Within rev-vdW-DF2, PhMe adsorbed on Mo(110) is found to have a smallest bond length between C of the adsorbate and Mo of the surface of 2.18 Å and a maximum C–C bond distance in the adsorbate of 1.51 Å.